Calculated properties

Crystal; Space group; Method; Remark; Incompressibility [GPa]
Hg5S4Te; I-4; Stillinger-Weber (force field); -; 62
K2CaGeO4; I-4, No. 82; DFT-PBEsol; -; 44
TaMo2CN2; Cm, No. 8; PET-OMat-S (machine-learned potential); -; 347
RuPt5Al6; C2/m, No. 12; DFT-PBEsol; doubtful: it relaxed to a cell whose proportions differ from the given one's by over 8%; 194
MnNi4; I4/m, No. 87; MEAM (force field); -; 184
ZrHfSn; P4/nmm, No. 129; DFT-PBEsol; -; 113
LaLu2Cu; P4mm, No. 99; DFT (LDA); -; 55
ordered Mo0.5W0.5Au5; C2/m, No. 12; EAM (force field); -; 158
Al3PAsSb; P3m1, No. 156; DFT (r2SCAN); -; 71
TaHf3C4; Pm-3m, No. 221; MACE-MPA-0 (machine-learned potential); -; 309
Hf3In3Al2; P-62m; DFT-PBEsol; -; 101
In5Al2As4P3; R3m; SevenNet-l3i5 (machine-learned potential); -; 57
ZnAl3; P-6m2, No. 187; PET-OMAD-S (machine-learned potential); -; 78
LaYP2; P4/mmm; HSE12s; -; 83
ZrCuSn; P6_3mc, No. 186; hybrid DFT (HSE06); -; 115
V2TaNbN4; P3m1, No. 156; DFT-PBEsol; -; 245
Ni5Cd; P4/mmm, No. 123; DFT-PBEsol; -; 186
RhZnCu4; F-43m, No. 216; hybrid DFT (HSE06); -; 140
Sc3CuGaAl2Ge2; Amm2; PET-OMat-S (machine-learned potential); -; 89
CdPbAs2; I-42d, No. 122; DFT-PBEsol; -; 49
Zr2N2S; P-3m1; PET-OMAD-S (machine-learned potential); -; 163
K2Al2SeS3; P1, No. 1; DFT-PBEsol; -; 16
Mg2Zn5S5Te2; R3m, No. 160; DFT-PBEsol; -; 61
HfZrGeP; R3m; DFT-PBEsol; -; 131